Computed values

Within GGA-PBEsol, Ni3Si (space group Pm-3m) is found to have a square-wire resistivity ρ (w = 8 nm, T = 300 K) of 64.5 μΩ-cm.
B₂TeSe₄ (space group I4/m) was studied in r2SCAN+rVV10, where its density equals 5.14 g/cm³, its energy relative to the most stable decomposition products equals 11 meV/atom and its cohesion energy equals 3.84 eV/atom.
Within r²SCAN, CuBe (space group Cmcm) is found to have an E_form of -0.06 eV/atom.
Within r2SCAN, of the electrons alone, at long wavelengths, NaGaCl₄ (space group I-42m) is found to have a double refraction of 0.006 and a n of 1.625.
Within at 1550 nm, r2SCAN carried to HSE06's gap by Miller's rule, BaPbTi2O6 (space group I4mm) (wavelength: 1550) is found to have a largest effective nonlinear optical coefficient d_eff under phase matching at 1550 nm of 7.66 pm/V, a nonlinear optical figure of merit d²/n³ for phase matching at 1550 nm of 4.91 pm²/V², a powder d_eff (λ = 1550 nm) of 11.37 pm/V and a second-order nonlinear coefficient d at 1550 nm for identically polarised fields, maximised over direction of 13.39 pm/V.
Within r²SCAN, MgCu₂CdSb₂ (space group P-4m2) is found to have a r2SCAN resistivity of a square wire of width 8 nm at room temperature of 42.5 μΩ-cm.
NaFeSe₂ (space group I-42d) was studied in r2SCAN+rVV10, where its calculated energy band gap equals 1.02 eV.
ScPdZn (space group P-62m) was studied in r²SCAN, where its E_form equals -0.71 eV/atom.
PbIn₂Zr₂S₄ (space group P-3m1) was studied in r2SCAN+rVV10, where its magnetic moment equals 0.00 μB per atom.
Within r²SCAN, Rh₃In₂S₂ shandite is found to have a minimum directional plasma frequency of 3.05 eV, a max. eigenvalue of the ωp tensor of 3.07 eV, a root mean square Fermi velocity of 3.73 10⁵ m/s, a ρλ product of 20.4 10⁻¹⁶ Ω m², a best-axis ρλ product of 20.0 10⁻¹⁶ Ω m² and a ρ0λ along the worst transport axis of 20.5 10⁻¹⁶ Ω m².
Within r2SCAN+rVV10, Pb3InS3I (space group P3m1) is found to have an E_form of -0.60 eV/atom.
Within r²SCAN, beta-Li₂SO₄ is found to have an E_form of -2.04 eV/atom. In experiments on Li2SO4 (P21/c), the formation enthalpy is -343.33 kcal/mol (β).